Within DFT-PBEsol, MoAu$_2$Cu [P4/mmm] is found to have a bulk modulus of 203 GPa. CaSnSeO$_6$ [P312] was studied in DFT-PBEsol, where its bulk modulus equals 108 GPa. LaY4 [I4/m] was studied in PET-OMAD-S (machine-learned potential), where its bulk modulus equals 34 GPa. Sc$_4$Au$_3$ [R$\bar{3}$m] was studied in DFT-PBEsol, where its bulk modulus equals 93 GPa. Within MACE-MPA-0 (machine-learned potential), Lu$_4$N$_2$O$_3$ [C2/m] is found to have a bulk modulus of 139 GPa. Within DFT-PBEsol, HfSnO$_4$ [P2$_1$/c] is found to have a bulk modulus of 209 GPa. Ag$_2$Zn$_3$ [P$\bar{3}$m1] was studied in DFT-PBEsol, where its bulk modulus equals 90 GPa. Within rVV10, YCoH$_6$ [R$\bar{3}$m] is found to have a bulk modulus of 83 GPa. Within DFT-PBEsol, Lu$_2$TaNbSe$_8$ [C2] is found to have a bulk modulus of 70 GPa. Within MACE-MPA-0 (machine-learned potential), Ta$_4$Pd$_3$Pt$_3$ [Cmmm] is found to have a bulk modulus of 212 GPa. Within DFT-PBEsol, CaY3Pt4Cd2 [C2] is found to have a bulk modulus of 106 GPa. Within PET-OMat-S (machine-learned potential), Hf$_2$ZrGa$_3$ [Cmmm] is found to have a bulk modulus of 109 GPa. Mo3AsP2 [R32] was studied in PET-OMAD-S (machine-learned potential), where its bulk modulus equals 207 GPa. Within PET-MAD-S 1.6 (machine-learned potential), MgZn$_2$C$_3$N$_6$ [C2/m] is found to have a bulk modulus of 112 GPa. CdAsP [P3m1] was studied in DFT-PBEsol, where its bulk modulus equals 63 GPa. Within DFT-PBEsol, Rb$_2$ZnCdOSe$_2$ [Cm] is found to have a bulk modulus of 28 GPa. LiScSeTe [P3m1] was studied in PET-MAD-S 1.6 (machine-learned potential), where its bulk modulus equals 39 GPa. Ca$_2$Zr$_2$PbGeO$_{10}$ [P1] was studied in SevenNet-l3i5 (machine-learned potential), where its bulk modulus equals 103 GPa. Hf$_2$PdSi$_2$ [Immm] was studied in DFT-HSE06, where its bulk modulus equals 171 GPa. Within DFT-PBEsol, Na4Au2PSb [Amm2] is found to have a bulk modulus of 32 GPa. corundum iridium sesquioxide was studied in MACE-MPA-0 (machine-learned potential), where its bulk modulus equals 266 GPa. Within PET-OMAD-S (machine-learned potential), In$_5$N$_4$As [I$\bar{4}$m2] is found to have a bulk modulus of 108 GPa. Within DFT-PBEsol, Sc$_4$SnSiO$_4$ [Cmmm] is found to have a bulk modulus of 82 GPa. SrMg$_6$InGa [P4mm] was studied in DFT-HSE06, where its bulk modulus equals 38 GPa. ScAgGa2 [P4/mmm] was studied in DFT-PBEsol, where its bulk modulus equals 94 GPa. LiCo$_2$P$_2$ [I4/mmm] was studied in DFT-PBEsol, where its bulk modulus equals 149 GPa. Within DFT-PBEsol, InAl$_4$P$_5$ [Imm2] is found to have a bulk modulus of 83 GPa. La2AuSi3 [P-6m2] was studied in DFT-PBEsol, where its bulk modulus equals 94 GPa. AuInSe$_2$ [P1] was studied in PET-OMAD-S (machine-learned potential), where its bulk modulus equals 27 GPa. Mg$_4$Zn$_3$O$_7$ [I4/mmm] was studied in rigid-ion Morse (force field), where its bulk modulus equals 176 GPa. Within PET-OMAD-S+D3(BJ) (machine-learned potential), Zn$_3$Se$_2$Te [C222] is found to have a bulk modulus of 63 GPa. Ga2TeSe [P-6m2] was studied in rVV10, where its bulk modulus equals 29 GPa.